Computed values

## low-density non-crystalline InGaZnO₄ (mass density 4.75 g/cm³), Zn atom (bonded to 4 O; 3.39 Å from the defect) at an O vacancy holding one H (charge -1; as H on metal; the missing O was bonded to 2 In, 1 Ga and 1 Zn; nearest metals Ga at 1.7 Å, Zn at 2.6 Å, In at 2.6 Å, In at 3.0 Å and Zn at 3.4 Å)
DFT (r2SCAN) results
remark: such values missed their lab check; a learned potential made the glass; it may ionize in a larger cell; metals trap two of the electrons, and in HSE06 such forms are almost never as stable as charge +1; includes a lasting rearrangement of the glass
C_Q(⁶⁷Zn): -30.3 MHz
η (EFG): 0.68